[r²SCAN+rVV10] monoclinic Li3TeI in P21/m: average electron effective mass = 0.45 m₀
[r²SCAN+U] orthorhombic CuPd3O6 in Cmmm: formation energy per atom = -0.66 eV per atom
[r2SCAN] Sc6Ga5Sb in Cmmm: average QTAIM charge of Sc = 1.29 e, average QTAIM charge of Ga = -1.26 e, average QTAIM charge of Sb = -1.49 e
[r²SCAN+U] Fe2CrTi3(PO4)6 in P1: incompressibility = 142 GPa
[r2SCAN] orthorhombic Ti5Ta2Rh in Fmm2: principal component of the electric field gradient at the tantalum site = 14.7 ×10²¹ V/m², quadrupole asymmetry parameter for tantalum = 0.60, magnitude of the Ta quadrupole coupling constant = 1128 MHz, frequency of the uppermost Ta NQR line = 233 MHz, principal component of the electric field gradient at the rhodium site = -1.76 ×10²¹ V/m², quadrupole asymmetry parameter for rhodium = 0.41
[r²SCAN+U] monoclinic Ni2Co3Te3O16 in Cm: C46 = 1.4 GPa
[r²SCAN shifted to the HSE06 gap] Tl2PbMnO6 in R3: RI (long-wavelength limit) = 2.83, high-frequency dielectric constant = 8.01, refractive index at 589 nm = 3.37, zero-frequency electronic birefringence Δn(0) = 0.115, optical anisotropy Δn (589 nm) = 0.192, photon energy hν at the 1 per micron onset of direct absorption = 1.65 eV
[r2SCAN] orthorhombic Sr3Pt3Ga8 in Immm: NN Pt–Ga separation = 2.52 angstrom, NN Sr–Pt separation = 3.07 angstrom, NN Sr–Ga separation = 3.19 angstrom
[r2SCAN] tetragonal La4Cu5Sb8 in P4mm: optical reflectivity R at 450 nm = 51 %, optical reflectivity R at 550 nm = 50 %, optical reflectivity R at 633 nm = 50 %, optical reflectivity R at 650 nm = 50 %
[r2SCAN] hexagonal Y3Pd2CuAl3 in P-62m: Re(ε) at 633 nm = -2.5, ε″(633 nm) = 18
[HSE06] tetragonal Na2AgBr2Cl in I4/mmm: computed electronic band gap = 3.60 eV
[r2SCAN] tetragonal Ba2MgGa4Ge3 in P-4m2: interband imaginary permittivity ε″ at 3 eV = 16, interband imaginary permittivity ε″ at 5 eV = 6.0